Simulation summary

When the gas-phase reaction WF5(NEtMe) → WF5 + NEtMe is calculated with a collision-limit estimate on CCSD(T)//PBE0-D3(BJ) (remark: not checked against measurements), the maximum possible log10 k∞ at 200 °C, k∞ in s⁻¹ is -14.6, the maximum possible log10 k∞ at 300 °C, k∞ in s⁻¹ is -8.5 and the maximum possible log10 k∞ at 400 °C, k∞ in s⁻¹ is -4.3.
We ran a collision-limit estimate on PBE0-D3(BJ) on the gas-phase reaction AsCl2(NHtBu) → AsCl2 + NHtBu (remark: not checked against measurements) and found that its maximum possible log10 k∞ at 200 °C, k∞ in s⁻¹ is -9.5, its maximum possible log10 k∞ at 300 °C, k∞ in s⁻¹ is -4.4 and its maximum possible log10 k∞ at 400 °C, k∞ in s⁻¹ is -0.8.
When the gas-phase reaction SbMe2I → SbMe2 + I is calculated with a collision-limit estimate on ωB97M(2)//PBE0-D3(BJ) (remark: not checked against measurements), the maximum possible log10 k∞ at 200 °C, k∞ in s⁻¹ is -9.7, the maximum possible log10 k∞ at 300 °C, k∞ in s⁻¹ is -5.2 and the maximum possible log10 k∞ at 400 °C, k∞ in s⁻¹ is -2.1.
When the gas-phase reaction MoCl4(OH) → MoCl3(OH) + Cl is calculated with a collision-limit estimate on CCSD(T)//PBE0-D3(BJ) (remark: not checked against measurements), the maximum possible log10 k∞ at 200 °C, k∞ in s⁻¹ is -6.0, the maximum possible log10 k∞ at 300 °C, k∞ in s⁻¹ is -2.0 and the maximum possible log10 k∞ at 400 °C, k∞ in s⁻¹ is 0.9.
We ran a collision-limit estimate on ωB97M-V//PBE0-D3(BJ) on the gas-phase reaction GeH3(SiMe3) → GeH3 + SiMe3 (remark: not checked against measurements) and found that its maximum possible log10 k∞ at 200 °C, k∞ in s⁻¹ is -16.5, its maximum possible log10 k∞ at 300 °C, k∞ in s⁻¹ is -10.5 and its maximum possible log10 k∞ at 400 °C, k∞ in s⁻¹ is -6.2.
We ran a collision-limit estimate on ωB97M-V//PBE0-D3(BJ) on the gas-phase reaction Sc(hfac)3 → Sc(hfac)2 + hfac (hfac: hexafluoroacetylacetonato) (remark: not checked against measurements; the functionals disagree widely) and found that its maximum possible log10 k∞ at 200 °C, k∞ in s⁻¹ is -31.2, its maximum possible log10 k∞ at 300 °C, k∞ in s⁻¹ is -22.0 and its maximum possible log10 k∞ at 400 °C, k∞ in s⁻¹ is -15.5.
When the gas-phase reaction NiF2 → NiF + F is calculated with a collision-limit estimate on PBE0-D3(BJ) (remark: not checked against measurements), the maximum possible log10 k∞ at 200 °C, k∞ in s⁻¹ is -36.9, the maximum possible log10 k∞ at 300 °C, k∞ in s⁻¹ is -27.5 and the maximum possible log10 k∞ at 400 °C, k∞ in s⁻¹ is -20.9.
We ran a collision-limit estimate on PBE0-D3(BJ) on the gas-phase reaction TiCl4(NH3) → TiCl4 + NH3 (remark: not checked against measurements) and found that its maximum possible log10 k∞ at 200 °C, k∞ in s⁻¹ is 9.9, its maximum possible log10 k∞ at 300 °C, k∞ in s⁻¹ is 11.2 and its maximum possible log10 k∞ at 400 °C, k∞ in s⁻¹ is 12.0.